* ZrVNbSb (I4/mmm): GGA-PBEsol elastic modulus C33 242.6 GPa, elastic modulus C44 30.65 GPa, Hill-averaged Poisson ratio 0.348, longitudinal acoustic velocity (polycrystalline average) 5.020 km s⁻¹, speed of sound (shear waves, polycrystal) 2.421 km s⁻¹, Debye temperature (elastic) 307.6 K